| formula | symmetry | system | theory | result |
|---|---|---|---|---|
| Cu1 N2 P1 | I-42d, no. 122 | uniaxial strain ε = -0.8% along [001] | DFT-HSE06 | mean lateral strain ε_lat 0.307 % |
| Ru4FeAl3 | P4/mmm | -2.25% uniaxial strain along [001] | rev-vdW-DF2 | magnetic moment per atom 0.0 μ_B/atom |